Formula, System, Method, Remark, Length of the shortest adsorbate-to-surface N-In bond [Å], Length of the shortest adsorbate-to-surface H-In bond [Å], Length of the shortest adsorbate-to-surface Si-O bond [Å], Largest Δd(Si-H) on adsorption [Å], Largest Δd(Si-N) on adsorption [Å], Largest Δd(C-N) on adsorption [Å]
"SiH2(NEt2)2 adsorbed on hydroxylated bixbyite In2O3(111), with 3.4 bridging OH per nm²", molecularly adsorbed at 0.56 per nm², r2SCAN+rVV10, "at best metastable, as a reacted form is lower in r2SCAN+rVV10; a bond of the surface opens", 2.41, 1.98, 1.73, 0.158, 0.134, 0.031